First-principles data

Neutral Ti on the Ca site in SrCaTi₂O₆ in I4̄2m, no. 121 (cell size N_atoms = 40) was studied in AM05 (remark: doubtful: the moment doesn't fit the electron count, so bands are partly filled on this k-mesh), where its M_tot per cell equals 0.687 μ_B and its largest local magnetic moment (spin contribution) equals 0.558 μ_B.